Crystal, Space group, System, Theory, D(E) averaged from about 0.4 eV below to about 0.4 eV above E_F [states/eV per atom]
Al2ZnNi3, "P4/mmm, #123", -, r2SCAN, 0.490
Ag2Au, "I41/amd, #141", -, r²SCAN+SOC, 0.289
AlZn4Au3Sr2, "C222, #21", "lithium at the zinc position (site 2 of 3), sublattice concentration 1/12", PBEsol, 0.433
LuPdSn, P31m, "Hf substituting for Lu, 1 in 9", r2SCAN, 0.336